Q: What does HSE06 give for neutral antisite vanadium on the Ru sublattice (site 1 of 2) in V-W-Ru compound VWRu6 (P-6m2) (24 atoms/cell)?
A: The near-Fermi-level density of states (DOS, window half-width ≈ 0.4 eV) is 0.732 states/eV per atom.

Task: estimate the PBEsol result for a neutral Mo-on-Zr antisite (site 1 of 2) in Zr2TaMoC4 (P1) (32-atom cell, from the pure elements).
Answer: E_form 2.0 eV

Task: estimate the PET-MAD-S 1.6+D3(BJ) (machine-learned potential) result for a neutral Se-site vacancy (site 1 of 5) in ordered Hf0.8Ti0.2Se2 (P-3m1) (pure-element reservoirs, 45-atom supercell).
Answer: E_form 3.8 eV

Task: estimate the r2SCAN result for a neutral O interstitial in Mg3RhCu2 (P-3m1) (36-atom cell, from the pure elements).
Answer: E_form -3.2 eV

Q: What does PBEsol give for the (010) facet of Au-Ag compound Au7Ag5 (C2/m) (13.0 Å thin film)?
A: The near-Fermi-level density of states (DOS, window half-width ≈ 0.2 eV) is 0.265 states/eV per atom.

Task: estimate the HSE12 result for the (010) surface of Zn3Se2Te (Cc) (6.1 Å film).
Answer: E_vac − E_VBM 6.4 eV

Q: What does HSE12 give for a (100) film of EuTiO3Cl (about 9 Å thick, with Se for the outermost O)?
A: The calculated energy gap is 1.6 eV.

Task: estimate the r²SCAN+D3(BJ)-ATM result for a Si-for-Bi substitution in Bi2Ge3O9 (P63/m) (site fraction 1/4).
Answer: net magnetic moment of the simulation cell (spin only) 1 μB and maximum atom-resolved spin moment 0.119 μB

Q: What does MACE-MPA-0 (machine-learned potential) give for a neutral Cr-site vacancy in W-Cr compound WCr2 (Fd-3m) (24-atom simulation cell, Cr-rich chemical potentials)?
A: The E_form is 2.2 eV.

Task: estimate the PBEsol result for a neutral C interstitial in CHf2N (R3m) (pure-element reservoirs, 28-atom supercell).
Answer: E_form 1.2 eV

Task: estimate the HISS result for Zr substituting for Y (5-fold site) in Y4C5 (Pbam) (1 in 16) (remark: doubtful: the cells may differ in a second way, such as a distortion that only some of them made, so their differences needn't come from the stated change).
Answer: near-Fermi-level density of states (DOS, window half-width ≈ 0.4 eV) 0.210 states/eV per atom

Q: What does r²SCAN+SOC give for the (100) facet of Ru-Rh-Pt compound Ru2Rh3Pt4 (C2/m) (10.9 Å thin film)?
A: The work function φ is 5.1 eV.

Q: What does HSE06 give for Y2Au2Hg3 (C2/m)?
A: The formation energy from the elements is -0.6 eV per atom.

Task: estimate the PBEsol result for Ag2SbTe2Se (Cm).
Answer: length of lattice vector a 7.209 Å, unit-cell edge length b 12.25 Å and unit cell dimension c 7.815 Å

Q: What does r2SCAN give for neutral O in an interstitial position in Pt-Au-Cu compound PtAu2Cu3 (C2/m) (36 atoms/cell)?
A: The maximum host-atom displacement Δr_max is 0.450 Å.

Q: What does HSE06 give for neutral O in an interstitial position in AlAs3Ga3N (Pmm2) (pure-element reservoirs, 32-atom supercell) (remark: doubtful: it includes the strain energy of another functional's geometry)?
A: The E_form is -1.9 eV.

Task: estimate the HSEsol result for the (100) facet of Ca-Zn-Al compound Ca6ZnAl (I4/mmm) (13.2 Å thin film) (remark: doubtful).
Answer: near-Fermi-level density of states (DOS, window half-width ≈ 0.2 eV) 0.711 states/eV per atom

Measurements on undoped Ta2O5 (phase not stated) find a band gap of 4.0 eV (approximate).
Q: What does DD-r²SCANH give for a Pd-for-Ta substitution in tantalum oxide (Ta2O5) (Cmmm) (12.5% Pd-doped)?
A: The calculated widest gap in the density of states around E_F is 1.259 eV, the calculated ε(lowest unoccupied) − ε(highest occupied) is 1.136 eV, the net magnetic moment of the simulation cell (spin only) is 1 μB and the maximum atom-resolved spin moment is 0.341 μB.

Q: What does PBEsol give for the Sr-Rh-Zn compound SrRhZn (P4/nmm)?
A: The atomic volume is 23 Å3/atom.

Q: What does PBEsol give for the (101) facet of Sc-Zn-Al compound Sc5Zn4Al (P4/mmm) (13.0 Å thin film)?
A: The surface energy is 1.7 J/m2.

Task: estimate the r2SCAN result for the (001) facet of orthorhombic BaO3Si (12.4 Å thin film).
Answer: E_vac − E_CBM 0.6 eV

Task: estimate the r2SCAN result for a Ge-for-Ga substitution (next to 3 As and 1 P) in Al3As4Ga3P2 (Pmm2) (site fraction 1/6) (remark: doubtful).
Answer: unit-cell edge length b 11.97 Å

Q: What does r2SCAN give for Ni substituting for Pt in pyrite-type PtP2 (Pa-3) (1 in 8)?
A: The calculated widest gap in the density of states around E_F is 0.579 eV and the calculated ε(lowest unoccupied) − ε(highest occupied) is 0.579 eV.

Q: What does PBEsol give for the (10-11) facet of sodium manganese chloride (NaMnCl3) (R-3) (21.6 Å thin film)?
A: The E_vac − E_CBM is 3.4 eV.